Simulation summary

According to RPBE, Ta-vacancy-assisted migration of Ta-site Nb in bcc tantalum (path: the lowest for long-range travel) has a migration barrier of 0.71 eV.